Calculations on gaseous Si(NSi2H6)⁻ (triplet, anion of: (disilylamido)silicon) with ωB97M-V//ωB97X-D3(BJ) (remark: the singlet is spin-contaminated, so the true gap is probably about twice this) yield an electronic energy of the singlet relative to the triplet of 0.18 eV.
Calculations on the gas-phase oxidative addition of NH3 to RhCl(PF3)2 to form RhH(NH2)Cl(PF3)2 with ωB97M-V//ωB97X-D3(BJ) (remark: this method missed its lab check on transition metals' reaction enthalpies) yield a reaction enthalpy at 298 K of 22.2 kJ/mol, a Gibbs energy of reaction at 100 °C and 1 bar of 79.1 kJ/mol, a Gibbs energy of reaction at 200 °C and 1 bar of 94.1 kJ/mol, a Gibbs energy of reaction at 300 °C and 1 bar of 108.9 kJ/mol and a Gibbs energy of reaction at 400 °C and 1 bar of 123.4 kJ/mol.
Calculations on interstitial Cu in tetragonal PbTiO3 [P4mm] with DD-RSH-CAM yield a distance from the Cu atom to its nearest neighbour, O (charge +2) of 1.91 Å and a distance from the Cu atom to its nearest neighbour, O (charge +1) of 2.07 Å.
Calculations on one N atom replacing one O atom in a-InGaZnO4 cooled at a rate of 3 K ps⁻¹ (O site with bonds of 1.85 Å to Ga, 1.97 and 2.14 Å to Zn and 2.21 Å to In before substitution) with HSE06 (remark: a learned potential made the glass; not checked against measurements, and a related check on crystals missed; the RPA puts such levels lower in energy; one site in one model; includes a lasting rearrangement of the glass) yield a transition level below conduction band (+1/-1) of 1.07 eV.
Calculations on Hf_Al in 2H-aluminum nitride with DD-RSH-CAM (remark: a lower state may be missing; a further charge may be stable; this method missed its lab check) yield a highest stable charge of 1 e.
Calculations on Li occupying an interstitial site at a (3,1)-type single Shockley fault lying in the (0001) plane of silicon carbide [P6_3mc] (4H host, Zhdanov sequence running toward the Si-terminated surface, +1 charge state, energy zero at its ground-state bulk site on the polar SF's lower-energy side) with PBEsol on rescaled r2SCAN geometries (VASP) (remark: not checked against measurements; uncertain by about 0.005 eV from the potential step across the fault) yield a site energy (2.2 Å from the fault's middle towards the anion face, beside 4 C) of 0.013 eV.
With r2SCAN+rVV10, we obtain for a C atom (bonded to 2 H and 2 C) of intact adsorbed EtCOOH on bare NiAl(110) (coverage 1.08 per nm²) a shortest bond length C-H of 1.09 Å, a longest bond length C-H of 1.10 Å, a shortest bond length C-C of 1.49 Å, a longest bond length C-C of 1.52 Å and a height above the adsorbate-free surface's top heavy atom of 4.5 Å.
Calculations on the reaction O-H* + SiMe2(NMe2)2 → O-SiMe2(NMe2)* + HNMe2 (SiMe2(NMe2)2 = bis(dimethylamino)dimethylsilane) on amorphous SiO2 with 4.1 OH per nm² (1.45 nm² cell) with HSE06-D3(BJ)//r2SCAN+rVV10 (remark: r2SCAN+rVV10 missed its lab check on barriers; one patch of a glass that a learned potential made; the slab has a lower form) yield an activation barrier (from the adsorbed state) of 0.60 eV and a transition-state energy (relative to the separated reactants) of -0.69 eV.